Calculations on an N atom (bonded to C and W) of intact adsorbed W(NtBu)2(NMe2)2 on uncovered (111) face of iridium (coverage 0.63 per nm²) with RPBE ΔSCF on r2SCAN+rVV10 geometries (remark: not checked against measurements; a charge-transfer final state, so the main line may lie higher) yield a core-level N 1s binding-energy shift (relative to N bonded to C and W in gaseous W(NtBu)2(NMe2)2, after adding the adsorbate-free surface's work function) of 0.05 eV. Calculations on a Cl atom (in CH3AlCl; bonded to Al, and to Cu of the surface) of reacted AlMe2Cl (split into CH3AlCl (on Cu and O) and CH3O (with O from the slab, with no bond to the surface)) on clean Cu2O(111) (coverage 0.81 per nm²) with HSE06 ΔSCF on r2SCAN+rVV10 geometries (remark: not checked against measurements; another termination may be more stable; the surface is metastable, as it has a lower form; other products may be lower) yield a Cl 2p3/2 chemical shift referenced to Cl bonded to Al in gas-phase DMAC (dimethylaluminum chloride) of -0.41 eV. Calculations on platinum substituting for silicon in 3C-SiC in F-43m, No. 216 (3C polytype, charge +1, spin 1/2, about C1 symmetry, nucleus: Pt with 4 C at 2.01 to 2.03 Å, part of the defect and with the most spin) with r2SCAN on HSE06 geometries (remark: transition-metal guests' couplings missed their lab check; much of the isotropic part may be the PAW potential's error; the orbital term is left out, and may be large; in a test radical the isotropic part was over 25% off the all-electron value) yield an average of the three principal values of the ¹⁹⁵Pt hyperfine tensor of -487 MHz. With transition-state theory on rev-vdW-DF2//r2SCAN+rVV10, we obtain for the reaction O-H* + TiCl4 → O-TiCl3* + HCl (first ligand exchange) on hydroxylated m-ZrO2(-111) slab carrying 2.3 terminal OH, 2.3 bridging OH and 2.3 H2O per square nanometre (1.33 nm² cell) (remark: r2SCAN+rVV10 missed its lab check on barriers; a lower path may exist; other bonds change too) a log_10 k(100 °C) for barrier crossing by the adsorbed reactant (k in s⁻¹) of 2.1, a log_10 k(200 °C) for barrier crossing by the adsorbed reactant (k in s⁻¹) of 4.3, a log_10 k(300 °C) for barrier crossing by the adsorbed reactant (k in s⁻¹) of 5.7 and a log_10 k(400 °C) for barrier crossing by the adsorbed reactant (k in s⁻¹) of 6.7. Calculations on gaseous CoCp(CO)(SMe2) (name: carbonyl(cyclopentadienyl)(dimethyl sulfide)cobalt) with r2SCAN-D4//ωB97X-D3(BJ) (remark: a ground state's spin is unsure) yield a S–T gap E_triplet − E_singlet (without ZPVE) of 0.58 eV. Calculations on a surface Ga atom (bonded to 2 O and 2 F, and to 2 Cl of the adsorbate; 0.9 Å below the adsorbate-free surface's top heavy atom) beside reacted HfCl4 (split into Cl3Hf (on F and Ga) and Cl (on Ga)) on β-Ga2O3(010), fluorinated to 2.9 nm⁻² terminal and 8.7 nm⁻² bridging F (coverage 0.73 per nm²) with r2SCAN on r2SCAN+rVV10 geometries (remark: the surface is metastable, as it has a lower form; other products may be lower) yield a net Bader charge of the gallium atom in the ground state of 1.96 e and an atoms-in-molecules (AIM) charge on Ga with the core vacancy present and its charge counted of 2.29 e. With LDA on r2SCAN+rVV10 geometries, we obtain for an m-Hf0.5Zr0.5O2 (111) slab in vacuum (P21/c, 6 cation layers) (Hf and Zr in alternate planes, bare, doped with 2 La for Hf and 1 O vacancy per 49 Å² cell, dopants in the outermost cation layer) (remark: the same calculation in r2SCAN+rVV10 missed its lab check) an energy of segregation from the slab's innermost layers (negative when energetically favourable) of -1.616 eV per La. With PBEsol ΔSCF on r2SCAN+rVV10 geometries, we obtain for a Ti atom (in Cl2Ti; bonded to 2 Cl, and to N of the surface) of the adsorbed product of the step TiCl3* → TiCl2* + Cl* (earlier: TiCl4 dissociates at its bond to Cl) on clean TiN(100) (coverage 0.86 per nm²) (remark: its lab check passed, but had no case like this; the product may have lower forms; less sure for a transition metal in a compound) a Ti 2p3/2 chemical shift referenced to the substrate's own Ti 2p3/2 line of -0.54 eV. Calculations on a vacancy of La in rhombohedral LaAlO3 in R-3c (net spin 1 μB at charge -2 and 0 μB at charge -3) with HSE06 hybrid DFT (remark: such energies were too low in their lab check) yield an Eem^vert (e⁻ capture, initial q = -2) of 3.38 eV and a vertical optical ionization energy, hole to the valence band, initial charge state -2 of 2.08 eV. With transition-state theory with Eckart tunneling on PW6B95-D3(BJ)//ωB97X-D3(BJ), we obtain for the gas-phase ligand exchange SiF4 + SiH2I2 → SiF3I + SiH2FI (remark: not checked against measurements) a log₁₀ of the second-order rate constant (cm³ molecule⁻¹ s⁻¹) in the infinite-pressure limit at 100 °C of -36.2, a log₁₀ of the second-order rate constant (cm³ molecule⁻¹ s⁻¹) in the infinite-pressure limit at 200 °C of -31.5, a log₁₀ of the second-order rate constant (cm³ molecule⁻¹ s⁻¹) in the infinite-pressure limit at 300 °C of -28.5 and a log₁₀ of the second-order rate constant (cm³ molecule⁻¹ s⁻¹) in the infinite-pressure limit at 400 °C of -26.3. Calculations on an In atom (with a share of the trapped electrons; neighbours O at 2.19, 2.20 and 2.46 Å; nearest metal In at 3.01 Å; 2.85 Å from the defect) at interstitial H (charge -1; as a hydroxyl; nearest metals Ga at 2.5 Å, Ga at 2.6 Å, In at 2.9 Å, In at 3.1 Å and Ga at 3.3 Å) in amorphous oxide of In and Ga in the atomic ratio 1:2 with HSE06 on r2SCAN geometries (remark: such values missed their lab check, which had only other elements; a learned potential made the glass; it may ionize in a larger cell; metals trap two of the electrons, and in HSE06 such forms are almost never as stable as charge +1) yield a ¹¹⁵In NMR quadrupolar coupling parameter C_Q of 308 MHz and an electric field gradient asymmetry parameter of 0.27. With r2SCAN+rVV10, we obtain for Mg-substituted polar orthorhombic Hf0.25Zr0.75O2 with Mg on 6.25% of cation sites and 3.12% of the O sites vacant to compensate it (stress-free, one quasi-random Zr23Hf7Mg2O62 cell) a CN_eff(Mg) of 5.2, a mean Mg bond length of 2.083 Å, a CN_eff(Zr) of 6.6, a mean Zr bond length of 2.137 Å, a CN_eff(Hf) of 6.7 and a mean Hf bond length of 2.132 Å. With DFT (PBEsol), we obtain for NaCl-type AlN with 25% Mg and 25% Sn substitution on the cation sublattice (stress-free, one quasi-random Al24Mg12Sn12N48 cell) (remark: not checked against measurements) an a of 4.275 Å. With r2SCAN+rVV10, we obtain for a SrZrO3-based perovskite alloy with 1 Sc on the Zr sublattice and 1 F on the O sublattice per 8 formula units (lowest arrangement found, stress-free, space group P1, pseudocubic axes a ≤ b ≤ c) (remark: not checked against measurements; the cell is polar, so this may be a frozen ferroelectric's response; includes local shifts around the defects) a P_ion (formal charges) of 1.7 μC cm⁻². Calculations on an O atom (bonded to 1 In and 2 Ga; 3.55 Å from the defect) at interstitial H (charge +1; as a hydroxyl; nearest metals Ga at 2.2 Å, Ga at 2.4 Å, Zn at 2.5 Å, In at 3.0 Å and In at 3.0 Å) in amorphous In-Ga-Zn oxide (In:Ga:Zn = 3:2:1) with r2SCAN meta-GGA (remark: not checked against measurements; a learned potential made the glass; without the cell's charged background, about 0.2 eV higher per unit of positive charge; with the core hole its sign may differ) yield an O 1s BE shift (initial state only) vs. mean O BE of the defect-free film of 0.56 eV and an initial-state chemical shift of the O 1s XPS binding energy from the same atom's defect-free value of 0.58 eV. With HSE06 hybrid DFT, we obtain for fluorine substituting for oxygen next to carbon substituting for oxygen in alpha-Al2O3 in R-3c, No. 167 (charge 0, spin 1/2, about C1 symmetry, nucleus: O with 4 Al at 1.82 to 1.98 Å, 2.78 Å from the atom with the most spin) a smallest-magnitude principal value of the ¹⁷O hyperfine tensor of -19.3 MHz, an intermediate-magnitude principal value of the ¹⁷O hyperfine tensor of -19.3 MHz, a largest-magnitude principal value of the ¹⁷O hyperfine tensor of -34.8 MHz and an A_iso^core(¹⁷O) of 3.71 MHz.